{"compound": "hexagonal ScTaCO", "space_group": "P6̄m2", "method": "WC", "electronic density of states near the Fermi level (within about 0.2 eV) [states/eV per atom]": 0.153}
{"compound": "beta-tin-type InSb", "space_group": "I-4m2", "system": "+1.6% biaxial strain in the (001) plane, other dimensions held", "method": "DFT (PBEsol)", "electronic density of states near the Fermi level (within about 0.2 eV) [states/eV per atom]": 0.423, "average Fermi velocity [10⁵ m/s]": 11.77, "average in-plane normal stress (+ tensile, − compressive) [GPa]": 2.203}
{"compound": "cubic Ni₃Pd", "space_group": "Pm3̄m", "system": "lattice fixed to that of PdPt₃", "method": "DFT (r2SCAN)", "electronic density of states near the Fermi level (within about 0.2 eV) [states/eV per atom]": 1.668, "spin polarization ratio near the Fermi energy [%]": -84.88, "largest atomic spin magnetic moment [μB]": 0.953}
{"compound": "cubic ZrRu₃C", "space_group": "Pm3̄m", "system": "+3% [001]/[110] shear strain", "method": "DFT (PBE)", "electronic density of states near the Fermi level (within about 0.2 eV) [states/eV per atom]": 0.312, "strain energy per atom [meV per atom]": 5.336, "shear stress σs [GPa]": 4.187}
{"compound": "PbGeS2Se2", "system": "sheet", "method": "DFT (LDA)", "electronic density of states near the Fermi level (within about 0.2 eV) [states/eV per atom]": 0.258}
{"compound": "MoReSe4", "space_group": "P-6m2", "system": "at 2 GPa", "method": "SCAN", "electronic density of states near the Fermi level (within about 0.2 eV) [states/eV per atom]": 0.455}
{"compound": "cubic MnAu", "space_group": "Pm3̄m", "method": "DFT (LDA)", "remark": "not the ground state", "electronic density of states near the Fermi level (within about 0.2 eV) [states/eV per atom]": 0.723, "average Fermi velocity [10⁵ m/s]": 5.426, "spin polarization ratio near the Fermi energy [%]": -55.00, "largest atomic spin magnetic moment [μB]": 3.794, "lab value": "MnAu (phase not stated): ordered moment = 4.6 μB (for Mn, neutron diffraction)"}
{"compound": "CrTi2VC4", "space_group": "C2/m", "method": "DFT (r2SCAN)", "electronic density of states near the Fermi level (within about 0.2 eV) [states/eV per atom]": 0.457}